According to PET-OMat-S (machine-learned potential), SrRh$_2$SiGe (P4/nmm) has a formation energy from the elements of -0.8 eV per atom.

According to HSEsol+SOC, a (11$\bar{2}$0) slab of TaNb$_2$C$_2$ (R$\bar{3}$m) (thickness t = 7.8 Å) has a density of states N(E) averaged over approximately E$_F$ ± 0.2 eV of 0.459 states/eV per atom.